TlNO2 (space group P3121); HSE06 hybrid DFT; energy of formation: -0.35 eV per atom [experiment: TlNO2 (cubic, Pm-3m): formation enthalpy -142 kJ/mol (298 K)]
Mg-Y-Ag compound MgY2Ag (space group P4/mmm); PET-OMat-S (machine-learned potential); energy of formation: -0.22 eV per atom
MgIn2As2 (space group P63/mmc); HSE06 hybrid DFT (remark: doubtful: it includes the strain energy of another functional's geometry); energy of formation: -0.37 eV per atom
ordered Ta0.75Nb0.25Ru3 (space group Im-3m); DFT-LDA (remark: doubtful: it includes the strain energy of another functional's geometry); energy of formation: -0.15 eV per atom
ordered WS1.5Te0.5 (space group C2/m); BEEF-vdW (remark: doubtful: it includes the strain energy of another functional's geometry); energy of formation: -0.60 eV per atom
hafnium zirconium tantalum silicide HfZrTa2Si2 (space group I4mm); DFT (PBEsol); energy of formation: -0.73 eV per atom
tantalum nickel silicide TaNiSi (space group R-3m); HSE06 hybrid DFT (remark: doubtful: it includes the strain energy of another functional's geometry); energy of formation: -0.19 eV per atom
Sr-Ag-Al compound Sr2AgAl (space group P2_1/m); r2SCAN+D3(BJ)-ATM; energy of formation: -0.21 eV per atom
LiNbO3-type TiNiO3; DFT (PBEsol) (remark: not the ground state); energy of formation: -2.17 eV per atom [experiment: TiNiO3 (trigonal): formation enthalpy -2.4918 eV/atom (298 K)]
Si2GeC3 (space group Cm); SCAN (remark: doubtful: it includes the strain energy of another functional's geometry); energy of formation: -0.09 eV per atom
Ca-Pt-In-Sn compound Ca2Pt2In3Sn (space group Cm); DFT-LDA (remark: doubtful: it includes the strain energy of another functional's geometry); energy of formation: -0.76 eV per atom
vanadium tin selenide V2Sn3Se10 (space group C2/m); r2SCAN+D3(BJ); energy of formation: -0.53 eV per atom
BiSb3Si6S18 (space group P3); DFT (PBEsol); energy of formation: -0.42 eV per atom
scandium monoselenide (space group P6_3/mmc); vdW-DF-cx; energy of formation: -1.69 eV per atom
ScBi3Se4TeS (space group Cm); r2SCAN+rVV10; energy of formation: -0.74 eV per atom
barium lead copper oxide BaPbCu4O4 (space group I-4m2); HSE06 hybrid DFT; energy of formation: -1.05 eV per atom
Li2Cd2Ti (space group P4/m); DFT-LDA (remark: doubtful: it includes the strain energy of another functional's geometry); energy of formation: 0.00 eV per atom
Sr3SeTeS (space group C2/m); HSE06 hybrid DFT; energy of formation: -2.14 eV per atom
gold indium telluride AuInTe2 (space group Pccm), isolated sheet, 1-layer-thick film; PBEsol+D4; energy of formation: 0.08 eV per atom
scheelite-type calcium molybdenum oxide; WC (remark: doubtful: it includes the strain energy of another functional's geometry); energy of formation: -2.59 eV per atom [experiment: formation enthalpy -1546 kJ/mol (tetragonal, 298 K)]
VMo4GeSi2 (space group I4/mcm); DFT (PBEsol); energy of formation: -0.42 eV per atom
copper silver aluminum oxide Cu3AgAl4O8 (space group R-3m); HSE06 hybrid DFT; energy of formation: -2.14 eV per atom
La3CuGeS7 (space group P6_3); DFT-LDA (remark: doubtful: it includes the strain energy of another functional's geometry); energy of formation: -1.70 eV per atom
Ca2AgCu2 (space group C2/c); r2SCAN meta-GGA; energy of formation: -0.15 eV per atom